{"formula": "orthorhombic Ti3Se", "sg": "Cmcm", "xc": "r²SCAN", "nearest-neighbour Ti–Se distance [Å]": 2.57}
{"formula": "LiRhF6", "sg": "R-3", "xc": "r²SCAN", "nearest-neighbour Rh–F distance [Å]": 1.87, "nearest-neighbour Li–F distance [Å]": 2.01}
{"formula": "α-rhodium(III) oxide", "xc": "r²SCAN", "nearest-neighbour Rh–O distance [Å]": 2.03}